First-principles data

crystal & space group & case & functional & remark & result \\
\hline
ScPd$_{14}$Zn & P4/mmm & $\mathrm{Au_{Pd}}$ (site 2 of 5), 7.14% Au-doped & r²SCAN & - & unit cell dimension a 5.552 angstrom; unit-cell parameter c 7.878 angstrom; ⟨d$_{NN}$⟩ (dopant site, 12-fold coordination) 2.794 angstrom; relative change in mean atomic volume 1.152 % \\
Ti6Zn5CoN2 & Imma & far pair & LDA & - & mean density of states in a window of roughly ±0.4 eV centred on E$_{F}$ 0.786 states/eV per atom \\
natisite-type Na$_{2}$TiGeO$_{5}$ & - & $\mathrm{H_{i}}^{×}$, 36 atoms/cell & HISS & - & theoretical max. energy gap near E$_{F}$ 3.197 eV; theoretical occupied-unoccupied gap 3.076 eV; total spin magnetic moment of the cell 1 Bohr magnetons; highest spin moment of any atom 0.697 Bohr magnetons \\
Cu2ZnSnS4 & I-42m & V substituting for Cu, 1 in 8 & r2SCAN+D3(BJ)-ATM & doubtful: the moment doesn't fit the electron count, so bands are partly filled on this k-mesh & total spin magnetic moment of the cell 3.333 Bohr magnetons; highest spin moment of any atom 2.343 Bohr magnetons \\
MgCdHg$_{6}$S$_{8}$ & P$\bar{4}$2m & $\mathrm{Te_{S}}$ (next to 1 Cd and 3 Hg), substituted fraction x = 1/16 & PET-MAD-S 1.6 (machine-learned potential) & - & energy of substitution 0.39 eV \\
In$_{2}$SbBi & I$\bar{4}$2d & - & r²SCAN & - & mean atomic volume 36.9 Å³/atom \\
ZrSeTe & P6$_{3}$mc & two-dimensional (2D) nanosheet, 1 monolayer & r2SCAN+D3(BJ) & doubtful: the gap is so narrow that the bands may be crossed or inverted & theoretical band-gap energy 0.14 eV \\
CaCu2P2 & I4/mmm & Cl substituting for P, 1 in 18 & HSE06 & - & energy of substitution 0.05 eV \\
ordered InP$_{0.625}$Sb$_{0.375}$ & Pm & - & M06-SX & - & theoretical occupied-unoccupied gap 0.080 eV \\
NbWS$_{3}$Se & P3m1 & - & r2SCAN+D3(BJ) & - & mean density of states in a window of roughly ±0.4 eV centred on E$_{F}$ 0.369 states/eV per atom \\
TaCu$_{3}$Zn$_{2}$ & P4/mmm & $\mathrm{Sn_{Ta}}$, substituted fraction x = 1/4 & PBEsol & - & mean density of states in a window of roughly ±0.4 eV centred on E$_{F}$ 0.360 states/eV per atom \\
Hf$_{2}$TiNi(110) slab & P4/mmm & film thickness 11.0 Å & r²SCAN & - & workfunction 3.85 eV \\